Computed values

According to r²SCAN, nickel substituting for magnesium in rock-salt magnesium oxide (charge state +2) has a Ni–O distance to the 6 nearest O neighbors of 1.93 Å and a radial force constant kr between Ni and each of its 6 nearest O neighbours of 5.7 eV/Å².